DFT results

| Crystal | Symmetry | Case | Functional | Remark | Result |
|---|---|---|---|---|---|
| InBa3O | Pm-3m | - | SCAN | - | DOS within ~0.4 eV of EF 0.754 states/eV per atom |
| PdNiV4 | P2/m | - | DFT-HSE06 | - | DOS within ~0.4 eV of EF 0.722 states/eV per atom; Γ-point frequency of the computational cell's topmost phonon branch 326.5 cm⁻¹; ΔH_mix relative to V2Pd (Fmmm) and V2Ni (Fmmm) 1.437 meV per atom |
| ZrW2MoSi8 | Pmmm | - | DFT (LDA) | - | DOS within ~0.4 eV of EF 0.235 states/eV per atom |
| W2Sn2SSe7 | P3m1 | - | DFT (LDA) | - | DOS within ~0.4 eV of EF 0.213 states/eV per atom |
| NbS2 | P63/mmc | - | LDA (VWN) | - | DOS within ~0.4 eV of EF 0.603 states/eV per atom |
| Sn3WS6Te2 | P3m1 | in the unit cell of WMo3S6Te2 | PBEsol+SOC | doubtful | DOS within ~0.4 eV of EF 0.308 states/eV per atom |
| Al3Ni4Nb2Ge3 | I4/mmm | - | r2SCAN+rVV10 | - | DOS within ~0.4 eV of EF 0.317 states/eV per atom |
| YScAl2Ge2 | Pm | - | r2SCAN+SOC | - | DOS within ~0.4 eV of EF 0.298 states/eV per atom; ΔH_mix relative to ScAlGe (Cmcm) and YAlGe (Cmcm) 17.62 meV per atom |